Mn3CuFe6Al6 (space group C2, no. 5) was studied in GGA-PBEsol (remark: doubtful), where its mean Mn–neighbor distance (14 nearest neighbors) equals 2.596 angstrom and its mean Cu–neighbor distance (14 nearest neighbors) equals 2.599 angstrom.